Relaxed structures from a DFT study of an N vacancy near the interface of Al2O3 on Al0.25Ga0.75N(0001)

They can include metastable forms and reference structures, such as a clean host or a free molecule. Learned potentials proposed many of the starting structures, and made any amorphous part.

A periodic cell (Al142Ga112H8N149O158, charge -1), relaxed in HSE06:
569
Lattice="11.037 11.47 0 -11.92 11.47 0 -0.3357 -0.4538 23.5157" pbc="T T T"
N 3.043 12.355 0.023
N 2.474 3.992 0.093
N -0.556 4.8 0.12
N -3.649 5.501 0.076
N 0.791 10.102 0.078
N 5.129 14.645 0.05
N 2.086 15.47 0.127
N -0.971 16.267 0.132
N -4.109 16.899 0.11
N 0.338 21.546 0.062
N 0.325 1.674 0.199
N 4.701 6.285 0.201
N -4.565 8.606 0.197
N 6.907 8.558 0.212
N -0.099 13.164 0.214
N -3.243 13.912 0.193
N 8.266 13.863 0.157
N 4.264 17.763 0.214
N 1.723 7.085 0.289
N -1.453 7.861 0.341
N -7.537 9.335 0.259
N 3.938 9.325 0.263
N 9.098 10.907 0.332
N -5.388 11.648 0.315
N 6.084 11.616 0.332
N 1.291 18.552 0.292
N -1.896 19.295 0.336
N -2.389 10.958 0.364
Ga 4.266 4.456 0.718
Al -6.79 12.915 0.67
Al 4.728 12.921 0.735
Ga -9.766 13.643 0.707
Ga 1.733 13.651 0.736
Ga 6.899 15.191 0.693
Ga -1.02 3.007 0.755
Ga 1.198 5.256 0.803
Ga -1.923 6.013 0.817
Ga -4.947 6.776 0.789
Ga -8.935 10.618 0.756
Ga 2.561 10.623 0.771
Ga -0.535 11.356 0.827
Ga -1.47 14.487 0.781
Ga -4.784 15.133 0.758
Ga 3.876 15.934 0.776
Ga 0.778 16.726 0.82
Ga -2.375 17.444 0.834
Ga -5.38 18.178 0.823
Ga -0.981 22.798 0.809
Al 3.483 7.564 0.854
Ga 0.347 8.361 0.862
Ga -2.824 9.122 0.917
Ga 8.654 9.073 0.911
Al 5.661 9.811 0.878
Al -5.82 9.857 0.867
Al 7.832 12.179 0.887
Al -3.659 12.251 0.935
Al 3.042 19.05 0.857
Ga -0.103 19.81 0.862
N -6.796 12.827 2.618
N -0.977 2.976 2.708
N 4.257 4.494 2.677
N -4.953 6.815 2.744
N 3.412 7.548 2.74
N -8.941 10.669 2.716
N 2.557 10.663 2.732
N 4.741 12.851 2.68
N -9.793 13.635 2.684
N 1.738 13.638 2.71
N -1.332 14.455 2.719
N 6.956 15.201 2.693
N 3.888 15.963 2.735
N 2.97 19.045 2.743
N 1.218 5.306 2.756
N -1.877 6.033 2.771
N 0.394 8.312 2.801
N -2.757 9.138 2.832
N 8.724 9.08 2.827
N 5.675 9.85 2.764
N -5.807 9.918 2.752
N -0.527 11.382 2.767
N 10.936 11.367 2.753
N 7.797 12.148 2.765
N -3.684 12.297 2.81
N 0.836 16.784 2.77
N -2.242 17.509 2.774
N -5.325 18.139 2.778
N -0.037 19.786 2.801
Ga -6.186 14.694 3.015
Ga 0.352 1.697 3.348
Ga 2.535 3.969 3.329
Ga 4.779 6.244 3.338
Ga -7.603 9.389 3.343
Al 6.067 11.627 3.342
Al -5.419 11.705 3.329
Al -8.49 12.408 3.317
Al 3.013 12.394 3.343
Ga 5.202 14.657 3.323
Ga -0.541 4.756 3.379
Ga -3.652 5.511 3.361
Al 1.687 7.04 3.372
Ga -1.417 7.832 3.385
Ga 6.971 8.499 3.412
Ga -4.525 8.602 3.41
Ga 3.873 9.35 3.353
Ga 0.807 10.121 3.405
Ga 9.155 10.879 3.397
Ga -2.335 10.967 3.404
Ga -0.055 13.174 3.368
Ga 8.287 13.943 3.355
Ga -3.165 14.204 3.447
Ga 2.124 15.446 3.352
Ga -0.93 16.23 3.392
Ga -3.933 16.76 3.445
Ga 4.317 17.761 3.356
Al 1.255 18.527 3.381
Ga -1.838 19.282 3.394
Ga 0.366 21.591 3.399
N -6.214 14.703 5.137
N 6.087 11.643 5.244
N -5.387 11.657 5.235
N -8.507 12.379 5.24
N 0.314 1.724 5.309
N -2.693 2.475 5.316
N 2.555 3.975 5.285
N -0.547 4.708 5.341
N -3.663 5.547 5.316
N -6.675 6.318 5.316
N 4.808 6.312 5.302
N 1.671 7.034 5.272
N -1.439 7.843 5.337
N -7.63 9.397 5.297
N 3.846 9.381 5.305
N -10.643 10.137 5.346
N 2.977 12.363 5.262
N -0.104 13.194 5.33
N 5.212 14.682 5.284
N 2.119 15.447 5.307
N 1.238 18.513 5.282
N -1.865 19.317 5.349
N -4.485 8.57 5.362
N 6.998 8.558 5.365
N 0.832 10.128 5.351
N -2.296 10.846 5.355
N 9.178 10.838 5.352
N -3.093 13.934 5.413
N -0.967 16.181 5.361
N -4.076 17.04 5.397
Ga -6.719 12.944 5.835
Ga -7.557 15.954 5.827
Ga 2.104 2.195 5.93
Al -0.97 2.96 5.942
Ga -4.057 3.735 5.917
Ga 1.236 5.25 5.939
Ga -1.867 6.031 5.919
Al -4.94 6.814 5.91
Al 6.543 6.804 5.917
Ga -8.037 7.593 5.914
Ga 3.441 7.569 5.907
Ga 0.355 8.327 5.934
Al -2.737 9.095 5.928
Al 8.743 9.082 5.936
Ga -5.84 9.887 5.907
Ga 5.642 9.86 5.909
Al -8.914 10.647 5.916
Al 2.56 10.628 5.926
Ga 7.85 12.148 5.925
Ga -3.623 12.157 5.932
Ga 4.746 12.895 5.902
Ga -4.484 15.207 5.911
Ga 3.892 15.979 5.893
Ga -2.286 17.505 5.949
Ga -0.079 19.807 5.941
Ga -0.083 -0.078 5.959
Ga -0.523 11.395 5.967
Ga 1.674 13.662 5.953
Al -1.383 14.432 5.981
Ga 0.801 16.73 5.958
N 4.286 4.489 7.794
N -4.935 6.813 7.8
N 6.536 6.814 7.811
N -2.715 9.102 7.828
N 8.762 9.101 7.835
N -8.9 10.616 7.82
N 2.577 10.607 7.829
N -6.748 12.932 7.813
N 3.842 15.969 7.837
N -0.049 -0.047 7.92
N 2.065 2.231 7.912
N -0.972 2.908 7.856
N -4.032 3.704 7.871
N 1.261 5.227 7.92
N -1.851 6.015 7.862
N -8.033 7.629 7.87
N 3.441 7.62 7.865
N 0.357 8.316 7.886
N -5.885 9.884 7.858
N 5.594 9.878 7.862
N -0.487 11.422 7.929
N -3.627 12.172 7.899
N 7.852 12.178 7.886
N 4.73 12.917 7.855
N 1.634 13.7 7.934
N -1.393 14.383 7.89
N -4.478 15.173 7.879
N 0.83 16.703 7.938
N -2.278 17.489 7.891
N -0.078 19.793 7.893
Ga -6.709 6.304 8.413
Ga 4.765 6.289 8.401
Ga -4.509 8.628 8.432
Ga 6.969 8.619 8.439
Al -3.16 13.923 8.45
Ga -6.283 14.71 8.43
Ga 5.196 14.707 8.439
Al 0.341 1.694 8.536
Al -2.721 2.452 8.456
Al 2.589 3.972 8.457
Ga -0.561 4.721 8.497
Ga -3.628 5.527 8.464
Ga 1.688 7.053 8.499
Ga -1.413 7.797 8.501
Al -7.611 9.387 8.463
Al 3.867 9.375 8.464
Ga -10.655 10.103 8.533
Ga 0.818 10.095 8.535
Ga -2.276 10.89 8.502
Ga 9.204 10.888 8.498
Ga -5.416 11.676 8.486
Ga 6.069 11.661 8.5
Ga -8.506 12.404 8.487
Ga 2.967 12.39 8.511
Al 2.145 15.443 8.484
Ga -0.993 16.195 8.521
Ga -4.069 16.996 8.458
Ga 1.252 18.53 8.51
Ga -1.848 19.271 8.513
Al -0.094 13.16 8.554
N -2.694 2.475 10.341
N -6.7 6.282 10.334
N 4.775 6.274 10.328
N -3.135 13.945 10.342
N 2.662 3.983 10.377
N -3.66 5.54 10.415
N -4.532 8.704 10.37
N 6.947 8.702 10.376
N -7.616 9.419 10.362
N 3.863 9.413 10.364
N 9.225 10.887 10.448
N -6.312 14.743 10.371
N 5.171 14.742 10.377
N 2.222 15.452 10.397
N -4.1 17.01 10.415
N 0.312 1.686 10.49
N -0.595 4.701 10.471
N 1.701 7.028 10.477
N -1.409 7.762 10.451
N -10.617 10.049 10.501
N 0.86 10.043 10.503
N -2.254 10.886 10.451
N -5.457 11.683 10.455
N 6.029 11.677 10.465
N -8.542 12.367 10.466
N 2.937 12.361 10.483
N -0.126 13.152 10.505
N -1.032 16.173 10.491
N 1.263 18.502 10.486
N -1.847 19.236 10.461
Ga -4.066 3.719 10.916
Ga 1.243 5.199 10.883
Ga -4.509 15.188 10.91
Ga 0.805 16.673 10.897
Al -1.013 2.935 11.037
Al 4.389 4.561 10.984
Ga -4.965 6.873 10.953
Ga 6.511 6.866 10.951
Ga -7.972 7.603 10.967
Ga 3.504 7.595 10.963
Ga -2.723 9.111 10.997
Ga 8.756 9.111 11
Al -5.877 9.916 10.98
Al 5.602 9.908 10.986
Ga -3.633 12.165 11.046
Ga -6.79 12.989 11.021
Ga 4.691 12.985 11.026
Al -1.456 14.404 11.043
Al 3.952 16.035 10.986
Ga 2.095 2.234 11.055
Ga 0.348 8.255 11.141
Al -8.915 10.609 11.103
Al 2.562 10.6 11.109
Ga 7.85 12.162 11.052
Ga 1.654 13.701 11.069
Ga -0.091 19.73 11.147
Ga -1.932 6.013 11.167
Ga -11.969 11.29 11.179
Ga -0.491 11.287 11.183
Ga -2.375 17.483 11.171
H -3.604 12.189 12.588
H 7.889 12.196 12.592
O 1.156 4.988 12.715
O 6.607 7.347 12.719
O -4.866 7.351 12.719
O -6.137 9.911 12.723
O 5.338 9.906 12.727
O -4.587 14.835 12.747
O 6.897 14.836 12.749
O 0.721 16.457 12.726
O -7.589 7.483 12.769
O 3.886 7.48 12.767
O -2.398 8.96 12.82
O -7.181 13.489 12.844
O 4.301 13.492 12.846
O -7.19 16.225 12.756
O 4.302 16.232 12.753
O -2.843 20.43 12.824
O -1.07 2.975 12.865
O -8.879 10.794 12.903
O 2.598 10.786 12.907
O -1.513 14.443 12.871
O 1.883 2.428 12.984
O -2.469 6.113 13.004
O 0.242 7.873 13.046
O -0.233 10.724 12.99
O 1.441 13.896 12.991
O -2.915 17.581 13.007
O -0.675 22.197 12.987
O -0.2 19.342 13.051
Al -3.309 7.649 13.554
Al -6.229 14.848 13.629
Al 5.252 14.852 13.627
Al -3.755 19.116 13.554
Al -2.718 2.845 13.745
Al 0.516 3.558 13.663
Al -6.144 8.296 13.687
Al 5.331 8.29 13.69
Al -3.167 14.317 13.748
Al 0.072 15.028 13.666
Al 3.996 6.042 13.794
Al 0.836 6.367 13.781
Al -7.306 10.734 13.829
Al 4.17 10.729 13.832
Al 3.56 17.514 13.793
Al 0.396 17.838 13.789
Al -0.895 9.194 13.944
Al -1.336 20.665 13.943
Al -8.591 13.624 13.984
Al 2.889 13.627 13.984
Al -10.337 11.154 14.192
Al 1.143 11.152 14.191
O -0.367 5.353 14.592
O 2.412 6.169 14.641
O -3.229 12.745 14.621
O 8.249 12.746 14.62
O -0.81 16.823 14.596
O 1.977 17.638 14.644
O -4.503 8.563 14.748
Al -2.146 5.704 14.793
O 6.971 8.557 14.75
O -6.379 11.872 14.819
O 5.105 11.867 14.815
O 3.713 14.993 14.846
Al -2.592 17.171 14.795
O -6.365 6.782 14.908
O 5.108 6.78 14.91
O -7.224 9.303 14.858
O 4.251 9.303 14.865
O -7.763 14.978 14.859
O -2.456 3.953 15.046
O -1.881 7.6 14.987
O -8.824 12.154 14.997
O 2.662 12.154 14.995
O -2.899 15.423 15.049
O -2.332 19.066 14.989
O 0.439 0.797 15.066
O 0.749 9.648 15.126
O -1.995 10.195 15.113
O 9.482 10.192 15.112
O 0.003 12.269 15.063
O -5.222 14.377 15.083
O 6.251 14.376 15.085
O 0.304 21.114 15.121
Al -1.748 11.918 15.256
Al 9.726 11.914 15.258
O 0.839 3.349 15.399
Al 6.606 12.55 15.435
Al -4.875 12.552 15.435
O 0.403 14.821 15.399
O -3.956 5.849 15.53
O -4.402 17.315 15.543
Al -3.464 9.543 15.836
Al 8.014 9.534 15.834
Al -4.962 7.241 16.003
Al 6.511 7.237 16.009
Al -3.978 4.136 16.179
Al -4.423 15.602 16.19
Al -0.122 4.74 16.325
Al -0.561 16.21 16.328
Al 2.357 6.346 16.412
O -4.206 11.008 16.404
O 7.273 11 16.4
Al -7.411 12.222 16.365
Al 4.074 12.217 16.355
Al 1.921 17.812 16.414
Al -7.446 9.021 16.546
Al 0.541 1.929 16.56
Al 4.028 9.024 16.554
Al 0.111 13.4 16.557
Al -7.573 15.312 16.608
Al 3.911 15.323 16.589
O -8.96 8.093 16.714
O 2.512 8.099 16.725
O -1.178 1.286 16.774
O -1.735 5.69 16.813
Al 0.986 9.105 16.775
O -1.606 12.757 16.774
O -2.172 17.157 16.821
Al 0.541 20.559 16.767
O 0.739 6.142 16.856
Al -1.834 7.471 16.91
O 0.302 17.614 16.854
Al -2.282 18.934 16.908
O -3.491 8.173 16.973
O -5.768 12.8 17.035
O 5.712 12.79 17.035
O -3.937 19.64 16.978
O 3.378 13.728 17.137
O -6.166 7.941 17.22
O 5.306 7.943 17.224
O -8.114 13.722 17.164
O -5.993 15.871 17.248
O 5.487 15.881 17.231
O 3.264 5.112 17.282
O -0.677 8.78 17.304
O -7.523 10.647 17.289
O 3.946 10.654 17.298
O 2.826 16.576 17.287
O -1.122 20.236 17.296
O -0.223 3.412 17.548
O -0.642 14.88 17.552
O -2.997 3.702 17.665
O -3.424 15.166 17.664
Al 6.719 11.733 17.927
Al -4.756 11.752 17.93
Al -1.88 2.379 17.95
O -10.437 12.794 18.006
O 1.069 12.792 17.995
Al -2.306 13.849 17.953
O -9.928 9.783 18.351
O 1.551 9.801 18.368
Al -2.41 5.245 18.554
O -3.428 12.567 18.643
O 8.037 12.562 18.642
Al -2.847 16.707 18.561
Al 2.816 13.702 18.814
O -1.766 7.117 18.854
Al -6.416 7.584 18.944
Al 5.051 7.582 18.948
Al -8.68 13.697 18.854
O -2.204 18.589 18.863
Al -1.209 9.222 18.976
Al -1.659 20.663 18.974
O -5.584 10.706 19.088
O 5.892 10.69 19.09
Al -10.417 11.365 19.085
Al 1.071 11.386 19.106
Al -6.04 16.02 19.078
Al 5.439 16.015 19.052
O 2.074 3.608 19.196
Al 2.904 5.224 19.24
O -2.805 10.02 19.228
O 8.663 10.005 19.229
Al -7.405 10.556 19.206
Al 4.071 10.563 19.218
O -0.645 10.933 19.193
O 1.657 15.06 19.216
Al 2.479 16.688 19.248
O -1.098 22.382 19.16
Al 0.252 3.369 19.332
O 4.625 5.921 19.296
O -7.749 8.722 19.255
O 3.723 8.729 19.264
Al -0.174 14.843 19.341
O 4.201 17.39 19.299
O 1.659 6.57 19.36
O -8.546 11.956 19.439
O 1.232 18.027 19.355
O -0.945 2.06 19.479
O -0.857 4.85 19.489
Al 1.923 8.369 19.538
O 2.947 11.992 19.472
O -1.367 13.536 19.484
O -7.156 14.665 19.537
O 4.335 14.665 19.532
O -1.28 16.319 19.482
Al 1.491 19.83 19.528
O -3.963 5.123 19.575
Al -2.087 11.872 19.589
Al 9.389 11.853 19.565
O -4.39 16.583 19.575
Al -0.209 6.578 19.7
Al -4.38 9.613 19.741
Al 7.09 9.587 19.743
Al -0.639 18.04 19.698
O -5.002 8.026 19.819
O 6.477 7.997 19.818
O 0.092 8.435 19.97
O -0.336 19.892 19.959
O -10.371 11.088 20.997
O 1.131 11.128 21.024
O 0.504 3.539 21.206
O 3.025 5.03 21.169
O -7.521 10.522 21.182
O 3.966 10.525 21.194
O -5.208 13.505 21.187
O 6.253 13.464 21.225
O 0.097 15.009 21.222
O 2.597 16.507 21.177
O -9.443 8.57 21.349
O -2.654 12.015 21.313
O 8.824 11.983 21.292
O -8.639 13.638 21.314
O 2.027 8.593 21.354
O 2.952 13.671 21.431
Al -6.731 14.314 21.392
Al 4.769 14.323 21.424
O 5.336 16.147 21.428
O -6.141 16.165 21.389
O -2.572 3.763 21.48
Al -3.907 5.049 21.521
O -0.701 6.291 21.46
O -4.257 9.683 21.511
O 7.211 9.651 21.514
Al -8.789 11.825 21.526
O -2.986 15.24 21.488
Al -4.349 16.487 21.535
O -1.122 17.75 21.459
O -3.481 6.848 21.614
O -6.67 7.556 21.607
O 4.797 7.556 21.602
Al 0.454 9.529 21.644
Al 2.729 11.843 21.558
O -3.928 18.283 21.633
O -1.924 20.644 21.625
Al 0.011 20.963 21.628
Al 2.196 3.546 21.728
Al -0.919 4.469 21.721
O -1.479 9.215 21.652
Al -1.336 15.932 21.744
Al -4.872 8 21.77
Al 6.601 7.965 21.78
Al -3.622 13.532 21.813
Al 7.868 13.5 21.778
Al 1.789 15.026 21.76
Al 4.45 5.805 21.852
Al -7.825 8.921 21.91
Al 3.652 8.919 21.913
Al 4.015 17.282 21.864
Al -1.874 7.473 22.031
Al 8.726 10.376 22.029
Al -2.316 18.909 22.029
Al -2.757 10.417 22.059
H -0.023 1.196 22.696
H -0.442 12.687 22.711
H 1.362 6.658 22.786
H 5.776 11.134 22.825
H -5.646 11.16 22.811
H 0.926 18.123 22.789
N -6.827 14.163 23.37
N -8.814 11.884 23.499
